HSE06 run on CuGa3As2Te2 (space group P-4m2) finished: calculated lowest direct bandgap = 0.86 eV